{"compound": "AlGa3P2Bi2", "space_group": "C2, no. 5", "method": "HSE06", "volume [Å3/atom]": 25.4}
{"compound": "Ta3As", "space_group": "Pm-3n", "method": "MACE-MPA-0 (machine-learned potential)", "longitudinal sound velocity vl (polycrystalline) [km/s]": 5.155, "transverse wave speed cT in a polycrystalline solid [km/s]": 2.269, "elastic-constant Debye temperature TD [K]": 295.3}
{"compound": "K2PbSSe", "space_group": "P2_1/m, no. 11", "method": "PBEsol", "compression modulus [GPa]": 15}
{"compound": "Hf4PtPd", "space_group": "P4/mmm, no. 123", "system": "+2.4% uniaxial strain along [001], other dimensions held", "method": "HSE06", "remark": "doubtful", "E(ε) − E(0) [meV/atom]": 5.867}